Calculations on the reaction HI* → H* + I* on Ir(111) precovered with 2.9 PF3 per nm² (1.03 nm² cell) with rev-vdW-DF2 (remark: this method missed its lab check on clean surfaces' barriers; the saddle is mainly another motion than the bond's breaking) yield a barrier height from the adsorbed reactant to the transition state of 0.11 eV and a reverse reaction barrier with respect to separately adsorbed products of 1.75 eV. With r²SCAN, we obtain for an In atom (bonded to 5 O; to 6 O without the defect; 2.64 Å from the defect) at an O vacancy (charge 0; the missing O was bonded to 4 In; nearest metals In at 1.7 Å, In at 2.2 Å, In at 2.3 Å, In at 2.6 Å and In at 3.8 Å) in amorphous In2O3 (remark: such values missed their lab check, which had only other elements; a learned potential made the glass; it may ionize in a larger cell; includes a lasting rearrangement of the glass) a ¹¹⁵In nuclear quadrupole coupling constant (C_Q) of -327 MHz and an asymmetry parameter of the nuclear quadrupole interaction of 0.63. Calculations on an O atom (bonded to 3 Ga; 2.81 Å from the defect) at an O vacancy holding one H (charge +1; as H on metal; the missing O was bonded to 2 In and 2 Ga; nearest metals Ga at 1.9 Å, Ga at 2.2 Å, In at 2.4 Å, In at 2.4 Å and Zn at 3.5 Å) in amorphous multicomponent oxide with In, Ga and Zn cations in a mole ratio of 2:3:1 with LAK on r2SCAN geometries (remark: such values missed their lab check; a learned potential made the glass; the sign means little, as η is near 1) yield an oxygen-17 quadrupolar coupling C_Q of 4.30 MHz. With HSE, we obtain for the Si_{Al} defect in α-aluminum oxide (spin-polarized, total moment 0 μB at charge state -1 and 1 μB at charge state -2) (remark: it has rearranged away from the named sites) a (-/2-) defect level above the top of the valence band of 7.74 eV and a (-/2-) defect level below the bottom of the conduction band of 0.38 eV. Calculations on the reaction Al(CH3)2Cl* + NiCl2* → Al(CH3)2Cl2* + NiCl* on Al-terminated NiAl(100) with optB88-vdW//rev-vdW-DF2 (remark: this method puts whole depositions too far uphill) yield a ΔEr (each adsorbed species calculated separately) of 0.28 eV. With r2SCAN+rVV10, we obtain for tin(IV) sulfide in P-3m1, trigonal (1T, (0001)[1-100] shear, other stresses relaxed) (remark: the indices depend on the axes' setting, which may be turned 180° about c from the usual one) a minimum Sn–S distance at maximum stress among atoms that are neighbors in the unstrained crystal of 2.57 Å and a length of the longest original Sn–S bond at the stress maximum of 2.58 Å. Calculations on an O atom (bonded to 1 In, 1 Ga and 2 Zn; 3.44 Å from the defect) at interstitial H (charge -1; as a hydroxyl; nearest metals Zn at 2.3 Å, Zn at 2.3 Å, Zn at 2.5 Å, Zn at 2.6 Å and Zn at 2.8 Å) in amorphous multicomponent oxide with In, Ga and Zn cations in a mole ratio of 2:1:3 with r²SCAN (remark: such values missed their lab check; a learned potential made the glass; metals trap two of the electrons, and in HSE06 such forms are almost never as stable as charge +1; includes a lasting rearrangement of the glass) yield an oxygen-17 quadrupolar coupling C_Q of 2.26 MHz and an asymmetry parameter of the nuclear quadrupole interaction of 0.57. With HSE06 (partly with r2SCAN force constants) + T-matrix and Boltzmann transport, we obtain for S on N's site in β-Si3N4 in P63/m (2c (on the threefold axis) N site, charge -1, no free-carrier scattering, 1e20 defects/cm³, averaged over directions) (remark: the same calculation in r2SCAN missed its lab check on dopants that give free carriers; the defect's scattering is probably a little low; this method makes the pure crystal's conductivity far too high) a thermal resistivity increment ΔW (300 K) of 4.9 m K/kW. Calculations on an ordered monolayer of the thiol C11H22S (R-SH → RS* + H*, R = undec-10-enyl, H* on a surface anion) on bare GaN(10-10) (4.06 molecules per nm², 2 per cell) with rev-vdW-DF2 (remark: this kind of calculation missed its lab check) yield a height of the monolayer's topmost atom above that of the uncoated surface, excluding hydrogen atoms of 11.9 Å. With r2SCAN+rVV10, we obtain for the band of the antisymmetric N-H stretch of hydrogen-bonded NH2 bonded to Al and Hf (one mode per cell) at the reacting site after the step N-H* + N-Hf(NH2)3* → (N)2Hf(NH2)2* + NH3 (earlier: HfCl4 binds at N-H and loses Cl as HCl, then NH3 replaces the grafted group's Cl with NH2, releasing HCl (three times)) on AlN(10-10) fully covered with Al–NH2 and N–H groups (one adsorbate per top-layer Al or N) (lateral cell size 0.9 nm²) (remark: not checked against measurements; the product may have lower forms) an absolute IR intensity A per cell (E-field perpendicular to the surface) of 0.0 km/mol. With harmonic transition-state theory on rev-vdW-DF2, we obtain for the reaction CH3CH2CH2* → CH3CHCH2* + H* on Si/Ti-terminated Ti5Si3(0001) (remark: this method missed its lab check on barriers; the program warned about an electronic state) a log10 kf(200 °C) in s⁻¹ of 5.4, a log10 kf(300 °C) in s⁻¹ of 6.7, a log10 kf(400 °C) in s⁻¹ of 7.6 and a log10 of the reverse rate constant in s⁻¹ at 300 °C, per site at unit coverages of -0.5. With r2SCAN on r2SCAN+rVV10 geometries, we obtain for a C atom (bonded to 3 H and N; one of 2 alike) of intact adsorbed SiMe3(NMe2) on amorphous Ta2O5 surface with OH at an areal density of 4.7 nm⁻² (surface coverage 0.79 nm⁻²) (remark: one small patch, and a learned potential made the glass; the surface is metastable, as it has a lower form; at best metastable, as a reacted form is lower) a Q_Bader of C (ground state) of 0.34 e, a final-state Bader charge of C, including the core-hole charge of -0.79 e, a Bader electron gain ΔN of the adsorbate in response to core ionization (overestimates the transferred charge) of 0.12 and a range of initial-state C 1s core-level shifts among like atoms (max − min) of 0.05 eV.